DFT results

crystal, case, theory, remark, result
a-InGaZnO4 at a low density of 5.24 g/cm³, "Zn atom (bonded to 4 O; 3.30 Å from the defect) at an O vacancy holding one H (charge -1; as H on metal; the missing O was bonded to 2 Ga and 1 Zn; nearest metals Ga at 1.7 Å, Ga at 1.8 Å, Zn at 3.1 Å, Zn at 3.3 Å and In at 3.4 Å)", LAK on r²SCAN geometries, "such values missed their lab check; a learned potential made the glass; metals trap two of the electrons, and in HSE06 such forms are almost never as stable as charge +1", nuclear quadrupole coupling constant C_Q of ⁶⁷Zn 24.3 MHz
"N,N'-dimethyl-2,4-pentanediimine (enamine) adsorbed on α-cristobalite SiO2(101) with 4.9 single silanols per nm²", "coverage 0.61 per nm², intact", ωB97M-V//r²SCAN+rVV10, "the same calculation in r2SCAN+rVV10 missed its lab check; at best metastable, as a reacted form is lower in r2SCAN+rVV10", ΔE_ads (negative means binding) -1.15 eV